* bare Mo(110) slab, O atom (bonded to H and C, and to Mo of the surface) of intact adsorbed 2,2,6,6-tetramethyl-3,5-heptanedione (enol), adsorbed at an areal density of 0.65/nm²: r²SCAN+rVV10 bond length O-H 0.97 Å, bond length O-C 1.48 Å, bond length O-Mo (to the surface) 2.29 Å, height above the adsorbate-free surface's top heavy atom 2.0 Å